DFT results

* 0.25 ML O(fcc)/Ir(111)-(2×2), surface Ir atom (bonded to 2 H and 9 Ir; 1.1 Å below the adsorbate-free surface's top heavy atom) beside reacted H2 (split into 2 × H (on Ir)), adsorbed at a surface density of 0.98 × 10¹⁴ per cm²: r2SCAN on r2SCAN+rVV10 geometries (remark: other products may be lower) ground-state q_Bader(Ir) -0.01 e, q_Bader(Ir) with the core hole (hole charge included) -0.19 e